DFT results

r²SCAN+rVV10 predicts that a ferroelectric Pca2_1 Hf0.5Zr0.5O2(001) film sandwiched between W(110) electrodes under short-circuit conditions (8 cation planes thick, ordered alloy, bcc W strained to fit the film, single domain, polarization counted from cubic fluorite, with Ga in place of all the outermost cations and 1/2 O removed for each outermost cation at its top interface, polarized away from the top interface, at the interface that the polarization points toward) (remark: not checked against measurements; an interface reacted) has a surface density of contacts between the film's O and the electrode's W of 8.8 per nm², a smallest interatomic separation between film-side O and electrode-side W of 2.01 Å, an average O–W contact length (O in the film, W in the electrode) of 2.07 Å, a surface density of contacts between the film's Zr and the electrode's W of 15.1 per nm², a smallest interatomic separation between film-side Zr and electrode-side W of 2.86 Å and an average Zr–W contact length (Zr in the film, W in the electrode) of 3.29 Å.

r²SCAN+rVV10 gives a shorted capacitor of polar (Pca21) Hf0.5Zr0.5O2 (111) between Ru(0001) electrodes (6 cation planes thick, ordered alloy, hcp Ru strained to fit the film, abrupt single-domain model, polarization counted from cubic fluorite, with W in place of the metal of the electrode's first plane at its top interface, polarized toward the top interface, at the interface that the polarization points toward) (remark: not checked against measurements; the film became distorted at an interface) a surface density of contacts between the film's O and the electrode's W of 17.7 per nm², a smallest interatomic separation between film-side O and electrode-side W of 2.16 Å, an average O–W contact length (O in the film, W in the electrode) of 2.25 Å, a surface density of contacts between the film's Zr and the electrode's W of 19.9 per nm², a smallest interatomic separation between film-side Zr and electrode-side W of 2.82 Å and an average Zr–W contact length (Zr in the film, W in the electrode) of 3.36 Å.